Computed values

We ran LAK on r2SCAN geometries on an O atom (bonded to 3 In and 1 Zn at 2.10 to 2.29 Å) in a-InGaZnO4 (low density, 5.24 g/cc) (no defects, quench #3) (remark: such values missed their lab check; a learned potential made the glass) and found that its ¹⁷O quadrupolar coupling constant C_Q is 0.99 MHz.